DFT results

[r2SCAN+rVV10] PaN(100) grown on CuMnAs(001): work of separation = 2.32 J m-2, shortest interfacial contact distance = 2.88 angstrom, V_CPD = -1.75 eV
[r2SCAN+rVV10] Ir(111) grown on TaIr3(111): work of separation = 6.12 J m-2, shortest interfacial contact distance = 2.72 angstrom, V_CPD = 0.167 eV
[r2SCAN+rVV10] WB2(10-12) grown on WC(10-11): work of separation = 4.79 J m-2, shortest interfacial contact distance = 2.06 angstrom, V_CPD = 0.601 eV
[r2SCAN+rVV10] PtIn2(111) grown on BeO(10-10) (remark: this method failed a lab check: work of separation): work of separation = 0.556 J m-2
[r2SCAN+rVV10] F-43m ZnS(110) on Pm-3m Rb3AuO(110), fit 4: work of separation = 0.215 J m-2, shortest interfacial contact distance = 3.27 angstrom, interfacial dipole = 1.84 eV
[r2SCAN+rVV10] V2MoO8(010) grown on cubic ZnS(110): work of separation = 0.714 J m-2, shortest interfacial contact distance = 1.96 angstrom, interfacial dipole = 0.458 eV
[r2SCAN+rVV10] GeSb2Te4(0001) grown on BiOF(001): work of separation = 0.313 J m-2, shortest interfacial contact distance = 3.41 angstrom, interfacial dipole = -0.0930 eV
[r2SCAN+rVV10] P63/mmc Mg(10-10) on Pnma GdAlO3(100), fit 2 (remark: this method failed a lab check: work of separation): work of separation = 1.24 J m-2
[r2SCAN+rVV10] Fm-3m NaCl(100) on I4/mmm K2MgH4(001): work of separation = 0.422 J m-2, shortest interfacial contact distance = 2.75 angstrom, interfacial dipole = 0.819 eV
[r2SCAN+rVV10] YSe(100) grown on AgScO2(01-12) (remark: this method failed a lab check: work of separation): work of separation = 1.55 J m-2
[r2SCAN+rVV10] Bi(0001) grown on CaS(100) (remark: this method failed a lab check: work of separation): work of separation = 0.356 J m-2
[r2SCAN+rVV10] Pnma MoO3(100) on P-4m2 CdZnTe2(100) [zincblende (110)]: work of separation = 0.191 J m-2, shortest interfacial contact distance = 3.06 angstrom, interfacial dipole = 1.12 eV
[r2SCAN+rVV10] Fddd Sc2S3(001) on F-43m LiAlGe(110): work of separation = 0.643 J m-2, shortest interfacial contact distance = 2.38 angstrom, interfacial dipole = 0.430 eV
[r2SCAN+rVV10] Au(110) grown on MnSb(10-10): work of separation = 1.86 J m-2, shortest interfacial contact distance = 2.70 angstrom, V_CPD = 0.401 eV
[r2SCAN+rVV10] AuSn(10-11) grown on BeSe(110) (remark: this method failed a lab check: work of separation): work of separation = 0.418 J m-2
[r2SCAN+rVV10] CsAu(110) grown on TiS2(0001): work of separation = 0.468 J m-2, shortest interfacial contact distance = 3.23 angstrom, interfacial dipole = -2.06 eV